Simulation summary

Compound; Symmetry; System; Functional; Remark; Result
SnV2C; R-3m; -; r2SCAN; -; "Curie–Weiss temperature 135 K; maximum magnon velocity 73 km/s"
Sc2Fe2Ga2C; C2/m; -; r²SCAN with spin–orbit coupling; -; "orbital moment μL of Fe for spins parallel to [1 0 0.66] 0.052 μB; orbital moment μL of Fe for b-axis magnetisation 0.037 μB"
SrAu2Sn2; I4/mmm; -; r2SCAN; -; "Au quadrupolar coupling magnitude 79.2 MHz; highest zero-field quadrupole resonance frequency of the Au nuclei 39.6 MHz"
L-Mg2NF; -; O_F, in the growth limit that most favours this defect; r²SCAN with HSE06 band edges; further charges may be stable; formation energy (EF = Eg/2) 1.06 eV
Bi(0001) on CaF2(111) (fluorite structure); -; -; r²SCAN+rVV10; this method failed a lab check: a work of adhesion's change between two substrates; Young–Dupré contact angle 97 °
AlAu; Pnma; 197Au Mössbauer spectrum; r2SCAN; -; "ΔEQ(Au) -1.63 mm/s; electric field gradient Vzz at Au -15.2 ×10²¹ V/m²; EFG asymmetry parameter η at the Au site 0.28"
Au6Ba2Ge; P-3m1; 197Au Mössbauer spectrum; r2SCAN; -; "ΔEQ(Au) -1.47 mm/s; electric field gradient Vzz at Au -12.6 ×10²¹ V/m²; EFG asymmetry parameter η at the Au site 0.82"
Y7OsBr12; R-3; 189Os Mössbauer spectrum; r²SCAN+rVV10; -; "Os quadrupole coupling constant -9.38 mm/s; electric field gradient Vzz at Os -13.2 ×10²¹ V/m²; EFG asymmetry parameter η at the Os site 0.00"
CrCo3Ni12; P4/mmm; -; r2SCAN; -; "electric field gradient Vzz at Cr -0.21 ×10²¹ V/m²; EFG asymmetry parameter η at the Cr site 0.00; Cr quadrupolar coupling magnitude 0.778 MHz; highest zero-field quadrupole resonance frequency of the Cr nuclei 0.389 MHz"
LaCoPO; P4/nmm; -; r²SCAN with spin–orbit coupling; -; "magneto-crystalline anisotropy energy density K_MCA -0.16 MJ/m³; anisotropy energy E_ani -0.067 meV per magnetic atom"
UK2Rb3O6; C2/m; -; r2SCAN; -; me* at 3° from a 18 m_0
SrCuNb2O6F; I-4m2; holes; HSE06 with spin–orbit coupling; The holes are so heavy that they may hop rather than move in bands, which the calculation assumes; thermoelectric power at 900 K and a carrier density of 1e+18 cm⁻³ 2 μV K⁻¹